* Y₂Ni₂Te [No. 187]: DFT (PBEsol) compression modulus 86 GPa
* WPtAg [No. 129]: hybrid DFT (HSE06) formation energy per atom -0.1 eV per atom